DFT results

Crystal & Case & Theory & Remark & Initial-state chemical shift of the O 1s binding energy from its mean in the defect-free film [eV] & Initial-state ΔBE(O 1s) vs. the same atom without the defect [eV] \\
\hline
amorphous In-Zn oxide (In:Zn = 5:1) & O atom (bonded to 4 In; 2.94 Å from the defect) at interstitial H (charge +1; as a hydroxyl; nearest metals Zn at 2.5 Å, In at 2.6 Å, In at 2.7 Å, In at 2.9 Å and In at 3.1 Å) & r²SCAN & not checked against measurements; a learned potential made the glass; without the cell's charged background, about 0.2 eV higher per unit of positive charge; with the core hole its sign may differ & 0.06 & 0.08 \\
amorphous oxide of Ga and Zn in the atomic ratio 1:5 & O atom (bonded to 1 Ga and 2 Zn; 3.38 Å from the defect) at interstitial H (charge +1; as a hydroxyl; nearest metals Zn at 2.3 Å, Zn at 2.4 Å, Zn at 2.4 Å, Ga at 2.6 Å and Zn at 3.1 Å) & r²SCAN & not checked against measurements; a learned potential made the glass; includes a lasting rearrangement of the glass; without the cell's charged background, about 0.2 eV higher per unit of positive charge; with the core hole its sign may differ & -0.30 & 0.36 \\
amorphous mixed oxide of indium, gallium and zinc in the atomic proportions 1:2:1 & O atom (bonded to 1 In, 2 Ga and 1 Zn; 3.70 Å from the defect) at an O vacancy (charge +2; the missing O was bonded to 2 Ga and 1 Zn; nearest metals Ga at 2.5 Å, Zn at 2.7 Å, Ga at 2.7 Å, Ga at 2.9 Å and Ga at 3.1 Å) & r²SCAN & not checked against measurements; a learned potential made the glass; without the cell's charged background, about 0.2 eV higher per unit of positive charge; with the core hole its sign may differ & 0.38 & 0.16 \\
amorphous mixed oxide of indium, gallium and zinc in the atomic proportions 3:1:1 & O atom (bonded to 2 In and 1 Zn; 2.79 Å from the defect) at an O vacancy holding two H (charge 0; as two H on metals; the missing O was bonded to 3 In and 1 Zn; nearest metals In at 2.1 Å, In at 2.1 Å, Zn at 2.3 Å, In at 2.5 Å and Zn at 2.9 Å) & r²SCAN & not checked against measurements; a learned potential made the glass; with the core hole its sign may differ & -0.01 & -0.07 \\